First-principles data

compound & space group & system & functional & remark & result \\
\hline
Ga2Y4O9 & P2_1/c, monoclinic & Ga on the Y site (GaY), site 4e at 0.27 0.1 0.8, in the growth that favours it most & r²SCAN with HSE06 band edges & further charges may be stable & formation energy in the +1 charge state with the Fermi level at the valence band maximum 0.11 eV \\
ThK2F6 & P-62m, hexagonal & free holes & HSE06 + spin-orbit coupling & The holes are so heavy that they may hop rather than move in bands, which the calculation assumes & thermoelectric power at 300 K and a carrier density of 1e+18 cm⁻³ 772 μV/K; thermoelectric power at 300 K and a carrier density of 1e+19 cm⁻³ 574 μV/K; thermoelectric power at 300 K and a carrier density of 1e+20 cm⁻³ 376 μV/K; thermoelectric power at 300 K and a carrier density of 1e+21 cm⁻³ 176 μV/K \\